Computed values

- hydroxylated (1-102) surface of α-Al2O3 with OH coverages of 4.1 nm⁻² (terminal) and 4.1 nm⁻² (bridging), C atom (bonded to 3 H and O) of intact adsorbed MeOH, adsorbate coverage of 0.82 per nm²: PBEsol ΔSCF on r2SCAN+rVV10 geometries (remark: not checked against measurements) core-level C 1s binding-energy shift (relative to C bonded to 3 H and O in gaseous MeOH) -0.68 eV
- amorphous SiO2 surface with OH at an areal density of 4.1 nm⁻², C atom (in a molecule with no bond to the surface; bonded to 3 H and Si; one of 3 alike) of intact adsorbed SiMe3(OH), adsorbate coverage of 0.69 per nm²: r2SCAN ΔSCF on r2SCAN+rVV10 geometries (remark: not checked against measurements; one small patch, and a learned potential made the glass; the surface is metastable, as it has a lower form) core-level C 1s binding-energy shift (relative to C bonded to 3 H and Si in gaseous SiMe3(OH)) -0.44 eV, initial-state part of the C 1s shift (relative to C bonded to 3 H and Si in gaseous SiMe3(OH)) 0.24 eV, final-state (screening) part of the C 1s shift (relative to C bonded to 3 H and Si in gaseous SiMe3(OH)) -0.68 eV
- amorphous HfO2 surface with OH at an areal density of 6.7 nm⁻², C atom (bonded to 3 H and C; one of 3 alike) of intact adsorbed tBuCOOH, adsorbate coverage of 0.84 per nm²: PBEsol ΔSCF on r2SCAN+rVV10 geometries (remark: not checked against measurements; one small patch, and a learned potential made the glass; at best metastable, as a reacted form is lower) core-level C 1s binding-energy shift (relative to C bonded to 3 H and C in gaseous tBuCOOH, a mean over 3 such atoms) -1.07 eV
- clean (0001) surface of β-Si3N4, C atom (bonded to 3 H and N; C-N 1.49 Å; one of 2 alike) of intact adsorbed ZrCp(NMe2)3, adsorbate coverage of 0.67 per nm²: r2SCAN ΔSCF on r2SCAN+rVV10 geometries (remark: not checked against measurements; the surface is metastable, as it has a lower form; partly dissociated, with a bond stretched by over 18%) core-level C 1s binding-energy shift (relative to C bonded to 3 H and N in gaseous ZrCp(NMe2)3) 0.37 eV, initial-state part of the C 1s shift (relative to C bonded to 3 H and N in gaseous ZrCp(NMe2)3) 1.47 eV, final-state (screening) part of the C 1s shift (relative to C bonded to 3 H and N in gaseous ZrCp(NMe2)3) -1.10 eV
- hydroxylated anatase TiO2(001) slab with 4.7 terminally bound OH per nm² of surface, C atom (in C8H20N2Ti; bonded to 3 H and C; one of 4 alike) of the adsorbed product of the step O-H* + O-Ti(NEt2)3* → (O)2Ti(NEt2)2* + HNEt2 (earlier: Ti(NEt2)4 binds at O-H and loses NEt2 as HNEt2), adsorbate coverage of 0.78 per nm²: HSE06 ΔSCF on r2SCAN+rVV10 geometries (remark: not checked against measurements; the real surface's full reconstruction is left out; the product may have lower forms) core-level C 1s binding-energy shift (relative to C bonded to 3 H and C in gaseous Ti(NEt2)4) 0.25 eV
- clean (010) surface of β-Ga2O3, C atom (in C2H5; bonded to 2 H and C, and to Ga of the surface) of reacted ZnEt2 (split into C2H5Zn (on Ga and O) and C2H5 (on Ga)), adsorbate coverage of 0.73 per nm²: PBEsol ΔSCF on r2SCAN+rVV10 geometries (remark: not checked against measurements; the surface is metastable, as it has a lower form; other products may be lower) core-level C 1s binding-energy shift (relative to C bonded to 2 H, C and Zn in gaseous ZnEt2) -0.05 eV
- uncovered (110) face of tungsten, C atom (in C8H21N2Si; bonded to 2 H, N and C; C-N 1.49 Å, C-C 1.51 Å) of reacted SiH2(NEt2)2 (split into C8H21N2Si (on W) and H (on W)), adsorbate coverage of 0.67 per nm²: PBEsol ΔSCF on r2SCAN+rVV10 geometries (remark: not checked against measurements; other products may be lower) core-level C 1s binding-energy shift (relative to C bonded to 2 H, N and C in gaseous SiH2(NEt2)2, after adding the adsorbate-free surface's work function) -0.39 eV
- SiO2/4H-SiC(1-100) interface, C atom (bonded to 1 C at 1.50 Å and 3 Si at 1.92 to 1.98 Å; bonded to the added C; 1.4 Å into the 4H-SiC from the interface) at C on Si's site (charge +1; spin moment 1 μB; 2.3 Å into the 4H-SiC from the interface) in a stack: PBEsol ΔSCF on HSE06 geometries (remark: atoms' shifts narrowly missed their lab check; one small model of the interface; the mean of any spin-split line) core-level C 1s binding-energy shift (relative to the same atom without the defect) 1.29 eV
- clean AlN(10-10) slab, C atom (bonded to H and 2 C, and to Al of the surface; C-C 1.41 to 1.48 Å, C-surface Al 2.14 Å) of adsorbed Pt(MeCp)Me3 (with a ligand detached from its metal), adsorbate coverage of 1.08 per nm²: r2SCAN ΔSCF on r2SCAN+rVV10 geometries (remark: not checked against measurements; partly dissociated, with a bond stretched by over 18%) core-level C 1s binding-energy shift (relative to C bonded to H, 2 C and Pt in gaseous Pt(MeCp)Me3, 1.41, 1.43 and 2.33 Å from its heavy neighbours) -1.15 eV, initial-state part of the C 1s shift (relative to C bonded to H, 2 C and Pt in gaseous Pt(MeCp)Me3, 1.41, 1.43 and 2.33 Å from its heavy neighbours) -0.10 eV, final-state (screening) part of the C 1s shift (relative to C bonded to H, 2 C and Pt in gaseous Pt(MeCp)Me3, 1.41, 1.43 and 2.33 Å from its heavy neighbours) -1.05 eV
- clean m-ZrO2(-111), C atom (bonded to 2 H, C and Ga, and to Zr of the surface) of intact adsorbed GaEt3, adsorbate coverage of 0.75 per nm²: HSE06 ΔSCF on r2SCAN+rVV10 geometries (remark: not checked against measurements) core-level C 1s binding-energy shift (relative to C bonded to 2 H, C and Ga in gaseous GaEt3) -0.89 eV
- uncovered (0001) face of cobalt, C atom (in C2H5; bonded to 2 H and C, and to 3 Co of the surface; one of 2 alike) of the adsorbed product of the step ZnEt* → Zn* + Et* (earlier: ZnEt2 dissociates at its bond to Et), adsorbate coverage of 1.19 per nm²: PBEsol ΔSCF on r2SCAN+rVV10 geometries (remark: not checked against measurements; the product may have lower forms) core-level C 1s binding-energy shift (relative to C bonded to 3 H and C in gaseous ZnEt2, after adding the adsorbate-free surface's work function) -1.08 eV
- uncovered (100) face of copper, C atom (bonded to 3 C) of intact adsorbed Ru(EtCp)2, adsorbate coverage of 0.99 per nm²: r2SCAN ΔSCF on r2SCAN+rVV10 geometries (remark: not checked against measurements; partly dissociated, with a bond stretched by over 18%) core-level C 1s binding-energy shift (relative to C bonded to 3 C and Ru in gaseous Ru(EtCp)2, after adding the adsorbate-free surface's work function) -0.83 eV, initial-state part of the C 1s shift (relative to C bonded to 3 C and Ru in gaseous Ru(EtCp)2, after adding the adsorbate-free surface's work function) 1.46 eV, final-state (screening) part of the C 1s shift (relative to C bonded to 3 C and Ru in gaseous Ru(EtCp)2, after adding the adsorbate-free surface's work function) -2.29 eV